Calculated properties

defect chalcopyrite ZnGa2Te4 in I-4, (100) surface by r²SCAN+rVV10 → γ$_{surf}$ 0.6 J/m²
luzonite-type AlAs$_{4}$Ga$_{3}$(1 0 0) slab by r²SCAN → γ$_{surf}$ 1.0 J/m²